Simulation summary

HSE06 predicts that Br₄FeNa₂ (space group Cmmm, orthorhombic) has a calculated band gap E_g of 3.77 eV.

HSE06 predicts that Ba₃Er₂O₆ (space group Cmcm, orthorhombic) (remark: 4f levels left out) has a calculated band gap E_g of 3.96 eV.

HSEsol gives Pd(CN)2 (space group Cmmm) a calculated band gap E_g of 5.07 eV.

HSE06 gives I₄K₂Zn (space group Cmcm, orthorhombic) a calculated band gap E_g of 4.09 eV.